trigonal Al1 As2 In3 P2 in #156, neutral Al self-interstitial (Al_i), 32-atom cell, chemical potentials of the pure elements | SCAN+rVV10 (remark: doubtful: it includes the strain energy of another functional's geometry) | E_form: 2.33 eV
RbMnO6I in P312, neutral O vacancy, 27-atom cell, from the pure elements | HSE06 (remark: doubtful: it includes the strain energy of another functional's geometry) | E_form: 2.03 eV
rhombohedral Al4 In1 P4 Sb1 in #160, neutral antisite P on the In sublattice (PIn), 40-atom cell, chemical potentials of the pure elements | r²SCAN+D3(BJ)-ATM | E_form: 2.28 eV
monoclinic Ge1 Mg1 Nb2 O8 in #8, neutral Mg self-interstitial (Mg_i), 36-atom cell, chemical potentials of the pure elements | MACE-MPA-0 (machine-learned potential) | E_form: -1.02 eV
rhombohedral C2 Cu1 N1 Zr4 in #166, neutral antisite Cu on the N sublattice (CuN), 32-atom cell, chemical potentials of the pure elements | HSE06 (remark: doubtful: it includes the strain energy of another functional's geometry) | E_form: 5.40 eV
tetragonal Co2 Ni1 Pd1 in #119, neutral missing Pd atom (VPd), 32-atom cell, chemical potentials of the pure elements | r²SCAN+rVV10 | E_form: 1.92 eV
Ba4Zn3 in R-3m, neutral Ba vacancy (7-fold site), 28-atom cell, Zn-rich | HSE06 (remark: doubtful: it includes the strain energy of another functional's geometry) | E_form: 1.30 eV
tetragonal Mg1 Pd7 Te2 in #139, neutral missing Te atom (VTe), 30-atom cell, chemical potentials of the pure elements | TM (remark: doubtful: it includes the strain energy of another functional's geometry) | E_form: 3.19 eV
AgCu2GaS4 in Pmn21, neutral Cu vacancy, 32-atom cell, from the pure elements | r²SCAN | E_form: 2.13 eV
trigonal Al1 B1 N2 in #156, neutral missing N atom (VN) (next to 1 B), 36-atom cell, chemical potentials of the pure elements | SevenNet-l3i5 (machine-learned potential) | E_form: 4.25 eV
tetragonal Ag1 In1 Zr2 in #139, neutral missing In atom (VIn), 32-atom cell, chemical potentials of the pure elements | r²SCAN | E_form: 2.87 eV
Ga3Al2P3Sb2 in Cm, neutral P vacancy (site 1 of 2), 30-atom cell, from the pure elements | r²SCAN+D3(BJ)+SOC (remark: doubtful: it includes the strain energy of another functional's geometry) | E_form: 3.97 eV